Q: What does r²SCAN+SOC give for Ga2ZnCu2Mg [P-3m1, no. 164]?
A: The N(E) within ~0.2 eV of EF is 0.254 states/eV per atom.

Task: estimate the r2SCAN meta-GGA result for InZn2Hf3 [P4/mmm, no. 123] (+0.5% [001] uniaxial strain).
Answer: N(E) within ~0.2 eV of EF 0.718 states/eV per atom, energy difference ΔE with respect to the unstrained lattice 0.008 meV per atom and σ_uniaxial (tensile > 0) 0.400 GPa

Q: What does HSE06 hybrid DFT give for GaAlAsN [P3m1]?
A: The N(E) within ~0.2 eV of EF is 0.053 states/eV per atom.

Q: What does r2SCAN meta-GGA give for GaAuNi2 [P4/mmm, no. 123] (-2.4% equibiaxial strain in (001))?
A: The N(E) within ~0.2 eV of EF is 0.417 states/eV per atom, the Fermi velocity averaged over the Fermi surface is 2.084 10⁵ m/s, the energy difference ΔE with respect to the unstrained lattice is 9.537 meV per atom and the mean in-plane stress (negative in compression) is -5.290 GPa.

Q: What does HSE06 hybrid DFT give for CuMo2Ti [F-43m, no. 216]?
A: The N(E) within ~0.2 eV of EF is 0.888 states/eV per atom and the Fermi velocity averaged over the Fermi surface is 2.917 10⁵ m/s.

Task: estimate the r²SCAN+D3(BJ)-ATM result for TiS [P-6m2, no. 187] (applied [1-100]–[0001] shear of +0.75%).
Answer: N(E) within ~0.2 eV of EF 0.160 states/eV per atom, Fermi velocity averaged over the Fermi surface 2.423 10⁵ m/s, energy difference ΔE with respect to the unstrained lattice 0.388 meV per atom and shear stress 1.135 GPa

Q: What does r²SCAN-L give for InNb2B2 [Cmmm, no. 65]?
A: The N(E) within ~0.2 eV of EF is 0.645 states/eV per atom.

Task: estimate the r2SCAN meta-GGA result for Pt3Hf5 [P-4m2, no. 115] (+1% [001] uniaxial strain).
Answer: N(E) within ~0.2 eV of EF 0.667 states/eV per atom, energy difference ΔE with respect to the unstrained lattice 1.749 meV per atom and σ_uniaxial (tensile > 0) 2.747 GPa

Q: What does r²SCAN-L give for Ga2N [R-3m, no. 166]?
A: The N(E) within ~0.2 eV of EF is 0.187 states/eV per atom.

Task: estimate the PBEsol+SOC result for GaNiFeMn [F-43m, no. 216].
Answer: N(E) within ~0.2 eV of EF 0.622 states/eV per atom, highest spin magnetic moment among all atomic sites 2.733 μ_B and magnitude of the largest atomic orbital magnetic moment 0.021 μ_B

Task: estimate the vdW-DF2 result for Ag5Sc [P4/mmm, no. 123].
Answer: N(E) within ~0.2 eV of EF 0.506 states/eV per atom

Q: What does OFR2 give for AlCu2Ti [P2/m, no. 10]?
A: The N(E) within ~0.2 eV of EF is 0.844 states/eV per atom and the Fermi velocity averaged over the Fermi surface is 3.102 10⁵ m/s.

Task: estimate the HSE06 hybrid DFT result for Ag2Cd2Ca [I4/mmm, no. 139] (using the CaAu2Ag2 cell parameters).
Answer: N(E) within ~0.2 eV of EF 0.396 states/eV per atom

Task: estimate the PBEsol+SOC result for AlZr2Ti [P4/mmm] (on the lattice of MgZr2Ti).
Answer: N(E) within ~0.2 eV of EF 1.258 states/eV per atom and Fermi velocity averaged over the Fermi surface 2.417 10⁵ m/s

Q: What does mBEEF give for Zn2Ti3Zr3Si [P-62m, no. 189] (remark: doubtful: it relaxed to a cell whose proportions differ from the given one's by over 8%)?
A: The N(E) within ~0.2 eV of EF is 1.374 states/eV per atom.

Task: estimate the BEEF-vdW result for AgAuSn [R-3m].
Answer: N(E) within ~0.2 eV of EF 0.317 states/eV per atom

Task: estimate the vdW-DF-cx result for Ca4CoCuAg2N2 [I4/mmm] (on the lattice of Sr4CoCuAg2N2).
Answer: N(E) within ~0.2 eV of EF 0.548 states/eV per atom, DOS spin polarization near EF -18.79 % and highest spin magnetic moment among all atomic sites 1.146 μ_B

Q: What does r2SCAN meta-GGA give for RhTa5 [P4/mmm, no. 123]?
A: The N(E) within ~0.2 eV of EF is 0.773 states/eV per atom, the direction-averaged Drude plasma frequency is 5.702 eV, the ab-plane unscreened plasma frequency is 6.322 eV, the c-axis unscreened plasma energy is 4.195 eV, the ρ × λ (directional average) is 8.954 10⁻¹⁶ Ω m² and the ρ0λ within the basal plane is 7.139 10⁻¹⁶ Ω m².

Q: What does PBEsol+U give for Pt2LaSrGe6 [Amm2, no. 38]?
A: The N(E) within ~0.2 eV of EF is 0.321 states/eV per atom.

Task: estimate the HSE06 hybrid DFT result for Sn2S2SeTe [P3m1] (on the lattice of Zr2S2SeTe).
Answer: N(E) within ~0.2 eV of EF 0.149 states/eV per atom

Q: What does DFT (PBEsol) give for ordered Si0.5Ge0.1Sn0.4 [R3m, no. 160]?
A: The N(E) within ~0.2 eV of EF is 0.030 states/eV per atom, the Hill-averaged shear modulus GH is 38.56 GPa, the Hill-averaged Young's modulus is 96.28 GPa, the single-crystal elastic constant C11 is 120.6 GPa, the single-crystal elastic constant C12 is 39.48 GPa and the single-crystal elastic constant C13 is 30.51 GPa.

Q: What does mTASK give for Y2HfN3 [P-3m1]?
A: The N(E) within ~0.2 eV of EF is 0.161 states/eV per atom.

Task: estimate the DFT (PBEsol) result for Zr2MoN [Immm].
Answer: N(E) within ~0.2 eV of EF 0.709 states/eV per atom, Fermi velocity averaged over the Fermi surface 3.159 10⁵ m/s, direction-averaged Drude plasma frequency 3.723 eV and ρ × λ (directional average) 12.90 10⁻¹⁶ Ω m²

Q: What does DFT-LDA give for GaCuPdHf [F-43m, no. 216]?
A: The N(E) within ~0.2 eV of EF is 0.368 states/eV per atom and the Fermi velocity averaged over the Fermi surface is 5.190 10⁵ m/s.